| Compound | System | Functional | Remark | Result |
|---|---|---|---|---|
| clean (110) surface of In₀.₅Ga₀.₅As | F atom (in F3S, which has no bond to the surface; bonded to S; F-S 1.58 Å) of reacted SF6 (split into F3S (with no bond to the surface), F (on In), F (on As) and F (on Ga)), surface coverage 0.69 nm⁻² | PBEsol ΔSCF on r²SCAN+rVV10 geometries | its lab check passed, but had no case like this; the alloy is an ordered stand-in; other products may be lower; less sure, as electrons probably drifted into a level that the hole pulls down | core-level F 1s binding energy (from the vacuum level of the adsorbate-free surface, calibrated to one measured line) 692.58 eV |
| β-Si₃N₄(0001) slab with 6.0 F and 6.0 NH per nm² on its surface | surface F atom (bonded to Si, and to Hf of the adsorbate; level with the adsorbate-free surface's top heavy atom) beside intact adsorbed HfCl4, surface coverage 0.67 nm⁻² | HSE06 ΔSCF on r²SCAN+rVV10 geometries | its lab check passed, but had no case like this | core-level F 1s binding energy (from the vacuum level of the adsorbate-free surface, calibrated to one measured line) 692.45 eV |
| fluorinated wurtzite ZnO(101̄0) with 11.9 F per nm² | surface F atom (bonded to Zn, and to Al of the adsorbate; 0.1 Å below the adsorbate-free surface's top heavy atom) beside reacted AlMe2Cl (split into C2H6Al (on F, O and Zn) and Cl (on Zn)), surface coverage 0.75 nm⁻² | r²SCAN ΔSCF on r²SCAN+rVV10 geometries | its lab check passed, but had no case like this; the surface is metastable, as it has a lower form; other products may be lower | core-level F 1s binding energy (from the vacuum level of the adsorbate-free surface, calibrated to one measured line) 691.95 eV |
| pseudomorphic Al0.25Ga0.75N on GaN(0001) | added F atom (bonded to 2 Ga at 1.92 to 1.94 Å with an angle of 141°; 2.2 Å into the GaN from the interface at the Ga face (0001) of GaN) at an N vacancy with added F (charge 0; 2.2 Å into the GaN from the interface at the Ga face (0001) of GaN) in a stack | r²SCAN ΔSCF on HSE06 geometries | atoms' shifts narrowly missed their lab check; one small model of the interface; the alloy is an ordered stand-in | core-level F 1s binding energy (from the valence band maximum of GaN, calibrated to one measured line) 684.04 eV |
| AlN(0001) with a 3:4 ratio of adsorbed F to top-layer Al | surface F atom (bonded to Al; accepting an H bond from N; 0.1 Å below the adsorbate-free surface's top heavy atom; F-Al 1.67 Å; one of 3 alike) beside intact adsorbed NH3, surface coverage 1.00 nm⁻² | HSE06 ΔSCF on r²SCAN+rVV10 geometries | its lab check passed, but had no case like this; the slab has an unscreened polarization field; the slab's own field lowers the top's lines by roughly 0.55 eV against the substrate's; a bond of the surface opens | core-level F 1s binding energy (from the vacuum level of the adsorbate-free surface, calibrated to one measured line) 690.56 eV |
| clean (110) surface of GaAs | F atom (in FN; bonded to N) of reacted NF3 (split into FN (on As and Ga) and 2 × F (on Ga)), surface coverage 0.74 nm⁻² | r²SCAN ΔSCF on r²SCAN+rVV10 geometries | its lab check passed, but had no case like this; other products may be lower; less sure, as electrons probably drifted into a level that the hole pulls down | core-level F 1s binding energy (from the vacuum level of the adsorbate-free surface, calibrated to one measured line) 690.01 eV |
| amorphous HfO₂ surface with F at an areal density of 6.7 atoms/nm² | surface F atom (bonded to Hf; accepting an H bond from N; 1.6 Å below the adsorbate-free surface's top heavy atom) beside intact adsorbed NH3, surface coverage 0.84 nm⁻² | PBEsol ΔSCF on r²SCAN+rVV10 geometries | its lab check passed, but had no case like this; one small patch, and a learned potential made the glass; the surface is metastable, as it has a lower form; a bond of the surface opens | core-level F 1s binding energy (from the vacuum level of the adsorbate-free surface, calibrated to one measured line) 690.53 eV |
| bare α-Al2O3(0001) | F atom (bonded to C; one of 2 alike) of intact adsorbed CF2, coverage 0.73 per nm² | PBEsol ΔSCF on r²SCAN+rVV10 geometries | its lab check passed, but had no case like this; at best metastable, as a reacted form is lower; less sure, as electrons probably drifted into a level that the hole pulls down | core-level F 1s binding energy (from the vacuum level of the adsorbate-free surface, calibrated to one measured line) 693.54 eV |